Sr$_2$Pd$_2$In [C2/c], +4.5% biaxial strain in the (100) plane by r2SCAN meta-GGA -> largest In–ligand distance in the first coordination shell 2.808 Å, (100) out-of-plane strain -4.070 %
InPO$_4$ [Pnma] by r2SCAN meta-GGA -> largest In–ligand distance in the first coordination shell 2.289 Å
TiInN$_2$ [C2/m], +0.5% uniaxial strain along [010] by GGA-PBE -> largest In–ligand distance in the first coordination shell 2.390 Å, mean strain normal to the load axis -0.148 %
In$_2$GeSiO$_7$ [Cm], -1.5% biaxial strain in the (001) plane by GGA-PBEsol -> largest In–ligand distance in the first coordination shell 2.258 Å, (001) out-of-plane strain 1.547 %
In$_4$GaP$_5$ [Imm2], +1.5% uniaxial strain along [001] by GGA-PBEsol -> largest In–ligand distance in the first coordination shell 2.556 Å, mean strain normal to the load axis -0.514 %
Sc$_7$InN$_8$ [C2/m], +0.5% biaxial strain in the (010) plane by GGA-PBE -> largest In–ligand distance in the first coordination shell 2.351 Å, (010) out-of-plane strain -0.238 %
InAl3Sb4 [Pmm2], -0.75% biaxial strain in the (100) plane by GGA-PBE -> largest In–ligand distance in the first coordination shell 2.838 Å, (100) out-of-plane strain 0.474 %
In$_3$Ga$_2$N$_5$ [Cm], -0.75% uniaxial strain along [010] by GGA-PBEsol -> largest In–ligand distance in the first coordination shell 2.175 Å, mean strain normal to the load axis 0.206 %
InGaTe$_2$ [I222], +1% biaxial strain in the (100) plane by GGA-PBE -> largest In–ligand distance in the first coordination shell 3.610 Å, (100) out-of-plane strain -0.441 %
InCu$_7$O$_4$ [C2/m], -1% uniaxial strain along [001] by GGA-PBE -> largest In–ligand distance in the first coordination shell 2.532 Å, mean strain normal to the load axis 0.482 %
InAlSb2 [Cm], +0.5% biaxial strain in the (100) plane by GGA-PBE -> largest In–ligand distance in the first coordination shell 3.840 Å, (100) out-of-plane strain -0.415 %
CuInTe$_2$ [C2/m], +0.5% biaxial strain in the (100) plane by GGA-PBE -> largest In–ligand distance in the first coordination shell 3.098 Å, (100) out-of-plane strain -0.516 %
Sr$_2$InSbN$_4$ [C2/m], +0.75% biaxial strain in the (001) plane by GGA-PBE -> largest In–ligand distance in the first coordination shell 2.418 Å, (001) out-of-plane strain -0.550 %
In$_5$GaAl$_2$N$_8$ [Cm], -2.4% biaxial strain in the (001) plane by r2SCAN meta-GGA -> largest In–ligand distance in the first coordination shell 2.217 Å, (001) out-of-plane strain 1.933 %
In2Ga3AlN6 [Pm], -0.75% biaxial strain in the (001) plane by GGA-PBE -> largest In–ligand distance in the first coordination shell 2.187 Å, (001) out-of-plane strain 0.366 %
In2AlN3 [Cmc21], at 10 GPa by GGA-PBE -> largest In–ligand distance in the first coordination shell 2.165 Å, ΔV/V -5.918 %
Mg$_2$HgIn$_2$Pb [Pm], -3% biaxial strain in the (010) plane by GGA-PBEsol -> largest In–ligand distance in the first coordination shell 3.581 Å, (010) out-of-plane strain 3.934 %
InGaSb2 [Cm], -2.4% biaxial strain in the (100) plane by GGA-PBEsol -> largest In–ligand distance in the first coordination shell 2.818 Å, (100) out-of-plane strain 1.383 %
In$_2$AlP$_2$Sb [Imm2], +0.75% biaxial strain in the (100) plane by GGA-PBEsol -> largest In–ligand distance in the first coordination shell 2.763 Å, (100) out-of-plane strain -0.496 %
In$_3$GaPSb$_3$ [Pmm2] by GGA-PBE -> largest In–ligand distance in the first coordination shell 2.837 Å
ScInN$_2$ [C2/m], +3% biaxial strain in the (001) plane by GGA-PBEsol -> largest In–ligand distance in the first coordination shell 2.407 Å, (001) out-of-plane strain -2.333 %
In$_3$AlSb$_2$As$_2$ [C2], -0.8% biaxial strain in the (100) plane by r2SCAN meta-GGA -> largest In–ligand distance in the first coordination shell 2.822 Å, (100) out-of-plane strain 0.836 %
CuInBr$_4$ [C2/m], at 0.5 GPa by PBE+D3(BJ) -> largest In–ligand distance in the first coordination shell 2.749 Å, ΔV/V -2.404 %
In$_2$B$_2$P$_3$As [Pmm2], -0.75% biaxial strain in the (100) plane by GGA-PBEsol -> largest In–ligand distance in the first coordination shell 2.548 Å, (100) out-of-plane strain 0.592 %